ωB97M-V/C-PCM//B3LYP-D4 gives F⁻-induced Ti–O bond scission in the TiO2 model cluster Ti(OH)3-OTi(OH)3 in water (no further explicit waters, etchant at 1 mol/L, a path on which the metal first binds the new group) (remark: this method missed its lab check; the change with temperature is unreliable; the metal has fewer neighbors than in many solids, so may react far more easily than its film; the metal may hold too few waters; with so few waters the barrier may be far off; ωB97M-V's barriers on metals are below measured ones; forms with a further bridge, which can be much lower, were left out) a log10 of the pseudo-first-order Eyring rate constant per bond in s⁻¹ at 80 °C and 1 mol/L etchant of 5.6.
HSE06 ΔSCF on r2SCAN+rVV10 geometries gives a surface Si atom (bonded to 3 N and H; 0.4 Å below the adsorbate-free surface's top heavy atom) beside reacted SiHMe3 (split into C2H7Si (on N and Si) and CH3 (on Si)) on beta-Si3N4 (0001) (clean surface) (coverage 0.67 per nm²) (remark: its lab check passed, but had no case like this; the surface is metastable, as it has a lower form; other products may be lower) an E_B(Si 2p3/2) (adsorbate-free surface E_vac = 0, calibrated to one experimental line) of 107.04 eV and a Si 2p3/2 chemical shift referenced to the substrate's own Si 2p3/2 line of 0.22 eV.
r2SCAN+rVV10 predicts that a parallel bilayer of GaSe-type AlSe on GaSe with its upper layer shifted 7/12 of the cell's long diagonal from AbbA AbbA stacking (sites lettered from the bottom, anions in capitals, strained to a common lattice, AbbA BccB is at 1/3) (remark: not checked against measurements) has a stacking energy relative to AbbA BccB of 7.17 meV per unit cell, a van der Waals gap (distance between facing atomic planes) of 3.402 Å and an electrostatic potential step Δφ across the slab (vacuum above minus below) of 35.9 mV.
HSE predicts that N_O near the a-Al2O3/a-InGa3Zn2O8 interface (1.2 Å into the amorphous Al2O3 from interface 1, at a site bonded to 2 Al + 1 Ga) (remark: one site in one model; a metastable level; includes a wider rearrangement of the stack; not converged with the cell's size; an unsure charge correction; this method missed its lab check; includes rebonding) has an energy of the vertical +4 → +3 charge transition level measured from the valence band edge of amorphous InGa3Zn2O8 of 3.26 eV, a lattice relaxation energy following the vertical +4 → +3 transition of 1.37 eV and a mass-weighted distortion ΔQ (+4/+3) of 13.9 amu^½ Å.